compound, symmetry, case, functional, remark, result
rutile-type RuO2, -, biaxially strained by -2.4% in the (001) plane, GFN1-xTB (tight binding), -, "energy relative to the unstrained cell 10.70 meV/atom; mean in-plane stress, positive in tension -7.905 GPa"
Cd4As2Se, "P-6m2, hexagonal", -, r²SCAN+D4, -, density of states within about 0.2 eV of the Fermi level 0.067 states/eV per atom
WS3, "Pm-3m, cubic", "+4.5% biaxial strain parallel to (001), zero out-of-plane strain", SevenNet-0 (machine-learned potential), without LO-TO splitting, highest zone-center phonon 209 cm⁻¹
TaNb2CN2, "Immm, orthorhombic", uniaxial [010] strain of +0.5%, GGA-PBE, -, density of states within about 0.2 eV of the Fermi level 0.428 states/eV per atom
ordered Hf0.5Ti0.5O2, "P2_1/c, monoclinic", shear strain of +6.75% between the [001] and [010] directions, GGA-PBE, -, mean distance to the nearest neighbour 1.981 Å; shortest distance from Ti to its first shell of neighbours 1.927 Å; longest distance from Ti to its first shell of neighbours 2.108 Å
bct Sn, I4/mmm, -, r²SCAN, -, density of states within about 0.2 eV of the Fermi level 0.495 states/eV per atom; mean Fermi velocity 16.18 10⁵ m/s
fluorite-type CoSi2, -, biaxially strained by +0.75% in the (001) plane, LDA (VWN), -, density of states within about 0.2 eV of the Fermi level 0.353 states/eV per atom; mean Fermi velocity 7.313 10⁵ m/s
BaCd2P2, "P-3m1, trigonal", biaxially strained by -0.8% in the (0001) plane, GLLB-SC, -, hole mass (harmonic mean over directions) 0.222 m_e
Zn2SeTe, P3m1, +4.5% shear strain between [1-100] and [0001], Stillinger-Weber (force field), -, energy relative to the unstrained cell 4.583 meV/atom; shear stress 1.269 GPa
AuCd2, "Fm-3m, cubic", -, GGA-PBEsol, -, volume 22 Å³ per atom
TiSi2O6, "C222, orthorhombic", biaxially strained by +2% in the (001) plane, GGA-PBE, -, "energy relative to the unstrained cell 4.105 meV/atom; mean in-plane stress, positive in tension 2.139 GPa"
RuRh, "P2/m, monoclinic", biaxially strained by +1.5% in the (010) plane, PET-OMAD-S (machine-learned potential), -, volume 14 Å³ per atom
Ta2VCN2, "P3m1, trigonal", -, GGA-PBEsol, -, calculated band gap 0.0 eV
ordered Zr0.5Ti0.5O2, "P-4m2, tetragonal", under 5 GPa pressure, rigid-ion Morse (force field), -, volume 11 Å³ per atom
ZnAl, "R-3m, rhombohedral", -, PET-MAD-S 1.6 (machine-learned potential), -, lowest optical phonon at the zone centre (negative if imaginary) 124.8 cm⁻¹
cubic PbTiO3, -, -, GGA-PBE, -, hole mass (harmonic mean over directions) 0.443 m_e
NaLi2V6O12, "P-3, trigonal", -, PBE+U, -, volume 10 Å³ per atom
FeCoPt2B4, "Pm, monoclinic", biaxially strained by +1.6% in the (100) plane, LDA, -, volume 9 Å³ per atom
Sn3S2Se4, "C2/m, monoclinic", -, PBE+D3(BJ), without LO-TO splitting, highest zone-center phonon 291 cm⁻¹
Ta2O5, "I4/mmm, tetragonal", -, GGA-PBE, without LO-TO splitting, highest zone-center phonon 1021 cm⁻¹
Ga2SeS, P-6m2, -2.4% biaxial strain in the (0001) plane, rev-vdW-DF2, doubtful, electron effective mass 0.42 electron masses
hexagonal La2O3, -, biaxially strained by +2% in the (0001) plane, PET-OMat-S (machine-learned potential), -, "energy relative to the unstrained cell 8.275 meV/atom; mean in-plane stress, positive in tension 3.906 GPa"
CO2, "Pna2_1, orthorhombic", -, SevenNet-0 (machine-learned potential), -, formation energy -0.9 eV per atom
Bi2RuAlO6, "Fm-3m, cubic", under 6 GPa pressure, PET-OMat-S (machine-learned potential), -, volume 11 Å³ per atom